Computed values

## monoclinic TaRhSr$_4$O$_8$ [C2/m, #12]
PBEsol results
a: 13.10 Å
unit-cell edge length b: 3.985 Å
lattice parameter c: 7.834 Å
crystallographic density D$_x$: 6.486 g cm⁻³
mean nearest-neighbour distance: 2.111 Å
β (conventional cell): 107.4 °

## gamma′-Fe$_4$C, +1.5% [111] uniaxial strain
PBE results
a: 3.784 Å
crystallographic density D$_x$: 7.215 g cm⁻³
mean nearest-neighbour distance: 2.045 Å
d$_{min}$(C–first shell): 1.892 Å
d$_{max}$ from C to its first coordination shell: 1.892 Å
mean transverse strain ε$_{trans}$: -0.629 %

## rhombohedral Nb$_3$Zr$_2$N$_5$ [R$\bar{3}$m, #166], P = 1.5 GPa
r2SCAN results
a: 3.171 Å
lattice parameter c: 38.50 Å
crystallographic density D$_x$: 7.891 g cm⁻³
mean nearest-neighbour distance: 2.226 Å
d$_{min}$(N–first shell): 2.203 Å
d$_{max}$ from N to its first coordination shell: 2.273 Å

## trigonal VW$_3$S$_7$Se [P3m1, #156]
PBE+D3(BJ) results
a: 3.168 Å
lattice parameter c: 24.08 Å
crystallographic density D$_x$: 7.186 g cm⁻³
mean nearest-neighbour distance: 2.403 Å